Calculations on La3HfBi5 (P63/mcm) with hybrid DFT (HSE06) yield a density of states within about 0.4 eV of the Fermi energy of 0.284 states/eV per atom.